Q: What does PBEsol give for cubic nickel [Fm-3m, cubic] (in tension along [211], other stresses relaxed) (remark: past the first instability in PBEsol)?
A: The total magnetisation of a 1-atom cell strained 10% in tension is 0.63 μ_B, the total magnetisation of a 1-atom cell strained 12.5% in tension is 0.63 μ_B, the total magnetisation of a 1-atom cell strained 15% in tension is 0.63 μ_B, the total magnetisation of a 1-atom cell strained 17.5% in tension is 0.62 μ_B, the total magnetisation of a 1-atom cell strained 20% in tension is 0.62 μ_B and the total magnetisation of a 1-atom cell strained 22.5% in tension is 0.61 μ_B.

Q: What does PBEsol give for cubic cobalt [Fm-3m, cubic] (in shear on (111) along [-1-12], other stresses relaxed) (remark: past the first instability in PBEsol)?
A: The net magnetic moment of the 1-atom cell under a shear strain of 17.5% is 1.63 μ_B, the net magnetic moment of the 1-atom cell under a shear strain of 21% is 1.65 μ_B, the net magnetic moment of the 1-atom cell under a shear strain of 24.5% is 1.68 μ_B, the net magnetic moment of the 1-atom cell under a shear strain of 28% is 1.71 μ_B and the net magnetic moment of the 1-atom cell under a shear strain of 31.5% is 1.72 μ_B.

Q: What does PBEsol give for CoFe [Pm-3m] (in tension along [111], other stresses relaxed)?
A: The total magnetisation of a 2-atom cell strained 0% in tension is 4.46 μ_B, the total magnetisation of a 2-atom cell strained 1% in tension is 4.47 μ_B, the total magnetisation of a 2-atom cell strained 2.5% in tension is 4.48 μ_B, the total magnetisation of a 2-atom cell strained 5% in tension is 4.5 μ_B, the total magnetisation of a 2-atom cell strained 7.5% in tension is 4.52 μ_B and the total magnetisation of a 2-atom cell strained 10% in tension is 4.54 μ_B.